reaction SiCl2I2* → SiCl2I* + I* on Si-terminated ZrSi2(021) (axes c < a < b) | RPBE//rev-vdW-DF2 (remark: the saddle is mainly another motion than the bond's breaking; the top lies below the separated reactants or products) | transition-state energy referenced to the vapor-phase reactant: 0.30 eV
pristine rhodium (111) substrate, C atom (bonded to O and Co, and to Rh of the surface; one of 2 alike) of intact adsorbed dicobalt hexacarbonyl tert-butylacetylene, adsorbed at an areal density of 1.01/nm² | RPBE ΔSCF on r2SCAN+rVV10 geometries (remark: its lab check passed, but had no case like this; at best metastable, as a reacted form is lower) | C 1s core-electron binding energy (CEBE) from EF on a scale anchored to one measured line: 285.45 eV
alpha-Al2O3 [R-3c], interstitial O next to interstitial O, charge +2, spin 1, about C1 symmetry, nucleus: O with 1 O at 1.31 Å and 1 Al at 1.79 Å, part of the defect, 3.4 Å from the atom with the most spin | HSE06 hybrid DFT | ¹⁷O A-tensor eigenvalue of smallest magnitude: 24.9 MHz | oxygen-17 hyperfine interaction tensor eigenvalue with the middle absolute value: 26.0 MHz | principal component of A(¹⁷O) with the largest absolute value: -118 MHz | core contribution to the ¹⁷O Fermi contact term: 39.7 MHz
low-density amorphous InGaZnO4 (4.75 g/cm³), O atom (bonded to 2 In and 2 Zn; 2.77 Å from the defect) at an O vacancy holding two H (charge 0; as two H on metals; the missing O was bonded to 2 In, 1 Ga and 1 Zn; nearest metals Zn at 2.0 Å, Ga at 2.4 Å, In at 2.5 Å, In at 2.5 Å and Ga at 3.3 Å) | r2SCAN meta-GGA (remark: such values missed their lab check; a learned potential made the glass) | ¹⁷O quadrupole coupling C_Q (eQV_zz/h): -3.19 MHz | asymmetry ηQ of the quadrupole coupling tensor: 0.52
rutile TiO2 supercell (8 formula units) containing 1 oxygen vacancy and 2 Al substituting for Ti, lowest-energy configuration found, (101) film strained 50% of the way to the MoO2 lattice, space group P1, ideal rutile axes | DFT-LDA (remark: not checked against measurements; undoped rutile TiO2 comes out much too soft; includes local shifts around the defects) | average a-axis polar displacement of titanium atoms: 0.049 Å | mean Ti polar displacement along the b axis: 0.051 Å | average polar shift of Ti in the c direction: 0.042 Å | ionic dipole moment per unit volume from formal charges: 15.0 μC cm⁻²
antipolar orthorhombic Pbca ZrO2 with a titanium cation fraction of 9.38%, cell and ions relaxed to zero stress, single Zr29Ti3O64 SQS cell | r2SCAN+rVV10 | average effective coordination number of Ti: 6.4 | mean bond distance of Ti to its bonded neighbours: 2.043 Å | average effective coordination number of Zr: 6.8 | mean bond distance of Zr to its bonded neighbours: 2.146 Å | average effective coordination number of O: 3.4 | mean bond distance of O to its bonded neighbours: 2.131 Å
bixbyite indium sesquioxide [Ia-3, no. 206], Zn_In-H_i complex, charge +1, spin 1/2, on the In site with 6 O at a mean 2.19 Å, about C1 symmetry, nucleus: In with 6 O at 2.14 to 2.21 Å, 2.16 Å from the atom with the most spin | PBEsol on HSE06 geometries (remark: the isotropic part lacks core polarization) | isotropic hyperfine coupling constant a_iso for ¹¹⁵In: -108 MHz | axial component of the ¹¹⁵In hyperfine tensor, (A∥ − a_iso)/2: -2.19 MHz
non-crystalline In-Zn oxide of metal composition In:Zn = 1:1, Zn atom (bonded to 4 O; to 5 O without the defect; 2.57 Å from the defect) at an O vacancy (charge 0; the missing O was bonded to 2 In and 3 Zn; nearest metals Zn at 1.7 Å, In at 2.0 Å, Zn at 2.2 Å, Zn at 2.6 Å and In at 2.6 Å) | LAK on r2SCAN geometries (remark: such values missed their lab check; a learned potential made the glass; the sign means little, as η is near 1) | ⁶⁷Zn quadrupole coupling constant (C_Q): 28.2 MHz